First-principles data

ScGaAl2N4 (space group P4/mmm)
functional: r²SCAN
elastic Debye temperature θD: 941.5 K

ordered W0.5Mo0.5S2 (space group R3m), +1% axial strain in the [11-20] direction
functional: PBE+D3(BJ)
harmonic mean of the directional hole effective masses: 0.640 m0
strain energy per atom: 1.098 meV per atom
tension-positive uniaxial stress: 2.161 GPa

bismuth chloride, free-standing 2D crystal, -0.8% in-plane uniaxial strain perpendicular to the shortest lattice vector
functional: DFT-LDA
remark: doubtful
harmonic mean of the directional hole effective masses: 3.229 m0

MgSn5O6 (space group P4mm)
functional: PBE+D3(BJ)
CBM effective mass: 0.35 m0

ordered Mg0.5Zn0.5O (space group R3m), at a pressure of 2 GPa
functional: GGA-PBE
atomic volume: 12.3 Å³ per atom

Hg2AuBi (space group F-43m), at a pressure of 3 GPa
functional: GGA-PBE
calculated band gap: 0.00 eV

ordered Ta0.2Nb0.8N (space group R-3m)
functional: r²SCAN
density of electronic states g(E) within roughly 0.2 eV on either side of the Fermi level: 0.459 states/eV per atom

Ge3Ga2Te6 (space group R3m), (0001) plane strained biaxially by -1%
functional: rev-vdW-DF2
density of electronic states g(E) within roughly 0.4 eV on either side of the Fermi level: 0.308 states/eV per atom
strain energy per atom: 1.423 meV per atom
average in-plane normal stress (+ tensile, − compressive): -0.828 GPa